* SnSeS in Pmn2_1, #31: r²SCAN+rVV10 average electron effective mass 0.39 m0
* BaTi6O12 in P-1, #2: r²SCAN+U average electron effective mass 5.40 m0
* Ac2MnO2Se2 in P-4m2, #115: DFT-r2SCAN average electron effective mass 0.77 m0
* Tl3BrCl2 in Immm: r²SCAN+rVV10 average electron effective mass 0.35 m0
* TlCrSnCl6 in P312, #149: r²SCAN+U+rVV10 average electron effective mass 4.30 m0
* Cs2CaEuBi2 in P-4m2, #115: r²SCAN+rVV10 average electron effective mass 0.26 m0
* Rb2LiCrI6 in C2/m: r²SCAN+U+rVV10 average electron effective mass 3.90 m0
* CuReF6 in Cc, #9: DFT-r2SCAN average electron effective mass 20.00 m0